Calculated properties

With ωB97M-V//PBE0-D3(BJ) in PySCF, we obtain for the gas-phase reaction Sb(OMe)3 → Sb(OMe)2 + OMe (remark: not checked against measurements) a bond dissociation enthalpy at 298 K of 310.6 kJ mol⁻¹.
With B3LYP-D4/C-PCM, we obtain for the first intermediate in the aqueous cleavage of the Si-O bond of SiF2-O in the ring SiF2O(SiH2O)4 (a cluster model of SiO2) by water (3 further explicit waters, in pure water, associative path; at this point: adduct) an interatomic distance r(Si-O) for the bond to the departing group of 1.645 Å.
Calculations on the reaction [S]* + MoCp2H2 → H* + [S]MoH(C5H5)2* (MoCp2H2 = bis(cyclopentadienyl)dihydridomolybdenum) at a full inhibitor layer of butanethiol (bound by BuSH → C4H9* + S* + ½ H2; 2.7 per nm²) on bare W(110) (1.48 nm² cell, gas at 10 Pa) with transition-state theory on r2SCAN+rVV10 (remark: not checked against measurements; a spectator ligand has slipped on or left its metal; with estimated vibrations) yield a log10 of the prefactor of the reaction from the adsorbed state in s⁻¹ at 250 °C of 12.2 and a common logarithm of the forward reaction rate coefficient (per second, from the adsorbed state) at 250 °C of -14.6.
Calculations on the gas-phase reaction TaF4(NEtMe) → TaHF4 + MeN=CHMe with ωB97M(2)//PBE0-D3(BJ) (remark: not checked against measurements; the saddle lies below the separated products) yield a single-step enthalpy barrier at 298 K of 166.3 kJ mol⁻¹.
With LAK on r2SCAN geometries, we obtain for an O atom (bonded to 1 Ga and 2 Zn; 3.42 Å from the defect) at an O vacancy holding two H (charge +2; as one H on metal and a hydroxyl; the missing O was bonded to 1 Ga and 3 Zn; nearest metals Zn at 1.8 Å, Zn at 1.9 Å, Zn at 2.1 Å, Ga at 2.4 Å and In at 3.4 Å) in a-In–Ga–Zn–O with cation ratio In:Ga:Zn = 1:2:1 (remark: such values missed their lab check; a learned potential made the glass; the sign means little, as η is near 1) a NQCC C_Q for ¹⁷O of 2.85 MHz.
With a collision-limit estimate on r2SCAN-D4//PBE0-D3(BJ), we obtain for the gas-phase reaction B(OH) → B + OH (remark: not checked against measurements) a log10 of an upper bound on the high-pressure rate constant in s⁻¹ at 200 °C of -54.9, a log10 of an upper bound on the high-pressure rate constant in s⁻¹ at 300 °C of -42.5 and a log10 of an upper bound on the high-pressure rate constant in s⁻¹ at 400 °C of -33.8.
Calculations on an O atom (neighbours Ga at 1.85 Å (which has 4 O), Ga at 1.88 Å (4 O), Ga at 2.08 Å (5 O); 2.62 Å from the defect) at an O vacancy holding one H (charge 0; as H on metal; the missing O was bonded to 3 Ga; nearest metals Ga at 1.7 Å, Ga at 1.8 Å, Ga at 2.1 Å, Ga at 3.4 Å and Ga at 3.4 Å) in amorphous Ga2O3 with LAK on r2SCAN geometries (remark: not checked against measurements; a learned potential made the glass; this form is never the stable one in HSE06) yield a ¹⁷O isotropic hyperfine coupling constant of -28.9 MHz, a smallest-magnitude ¹⁷O A-tensor principal component of -22.4 MHz, a ¹⁷O hyperfine principal value (intermediate in magnitude) of -22.7 MHz and a principal value of A(¹⁷O) with the largest magnitude of -41.6 MHz.
With PBEsol on r2SCAN+rVV10 geometries, we obtain for a metal-ferroelectric-metal stack of (111)-oriented Pca2_1 Hf$_{0.5}$Zr$_{0.5}$O$_2$ and Mo(111) electrodes at zero bias (6 cation layers thick, ordered alloy, bcc Mo strained to match the film, abrupt interfaces, single domain, polarization referenced to cubic fluorite) (remark: the same calculation in r2SCAN+rVV10 missed its lab check; the electrode is strained by up to 7.2%; includes any change in the interface's bonding) a Δφ$_{Bn}$ on switching P from pointing toward the electrode to pointing away from it of -0.25 eV.
With r2SCAN+rVV10, we obtain for N,N-dimethylaniline adsorbed on a-Si$_3$N$_4$ with 4.3 NH$_2$/nm² and 4.3 NH/nm² (cell footprint 1.16 nm²) (remark: one patch of a glass that a learned potential made; the reference surface relaxed to a lower form; the slab has a lower form) a shortest H_mol···H_surf contact of 2.02 Å and a net Bader charge on the adsorbed molecule of -0.02 e.
Calculations on a Si dangling bond (backed by three C) near the interface of SiO2 on 4H-SiC(1-100) (0.3 Å into the 4H-SiC from interface 2, total charge 0, reaction: Si• + H2 → Si-H + H) with r2SCAN+rVV10 (remark: one path at one site in one model; a doubtful saddle; no saddle lies above both ends; the same calculation in HSE06 missed its lab check) yield a forward activation energy of 0.74 eV.
Calculations on dissociation of adsorbed Ta(CH$_3$)$_2$Cl into Ta(CH$_3$)$_2$* and Cl* on Al-terminated Al$_3$Ta(110) with rev-vdW-DF2 yield a breaking Ta-Cl bond distance at the TS of 4.07 Å, an absolute value of the transition-state imaginary frequency, frozen slab of 35 1/cm, a net Bader charge on the adsorbate in the activated complex of -1.81 e and a ZPE correction to the forward barrier of -0.05 eV.
With transition-state theory on PBE0-D3(BJ), we obtain for the gas-phase reaction P(OEt)3 + H2O → P(OH)(OEt)2 + EtOH (remark: not checked against measurements; the barrier from the reactants' complex may be much higher) a decadic logarithm of the rate per molecule (s⁻¹) at T = 200 °C with 100 Pa of the co-reactant of -15.0, a decadic logarithm of the rate per molecule (s⁻¹) at T = 300 °C with 100 Pa of the co-reactant of -12.1 and a decadic logarithm of the rate per molecule (s⁻¹) at T = 400 °C with 100 Pa of the co-reactant of -9.9.